Simulation summary

Q: What does r²SCAN give for Li2PtAl in F-43m?
A: The Pt d-orbital contribution to N(EF) is 0.264 per eV per Pt atom.

Q: What does r²SCAN give for CaPtGe2 in Immm?
A: The Pt d-orbital contribution to N(EF) is 0.195 per eV per Pt atom.